Computed values

| crystal | space group | system | method | result |
|---|---|---|---|---|
| NbRhPt3 (001) | Cmcm | film 3.9 angstroms in thickness | r2SCAN | work function 5.1 eV |
| MgZnGeO4 | Cm | - | SevenNet-0+D3(BJ) (machine-learned potential) | shear modulus (Hill average) 27.36 GPa; Young's modulus (Hill average) 74.99 GPa; highest zone-centre vibration of the computed cell 934.2 cm⁻¹; Poisson's ratio (Hill average) 0.371; longitudinal speed of sound in a polycrystal 5.461 km/s; transverse speed of sound in a polycrystal 2.476 km/s |